DFT results

Crystal, Space group, Method, Result
Ta2CrO5N, P1, HSE06 hybrid DFT, calculated band gap 3.14 eV
Sc6SiBi2, P-62m, r2SCAN meta-GGA, "free-carrier plasma frequency 1.55 eV; Fermi velocity vF (rms) 1.69 ×10⁵ m/s; electrical resistivity times electron MFP 41.0 ×10⁻¹⁶ Ω m²; min. plasma freq. 1.54 eV; ωp,max 1.57 eV; product of bulk resistivity and mean free path (ρ0λ) along the optimal axis 37.2 ×10⁻¹⁶ Ω m²"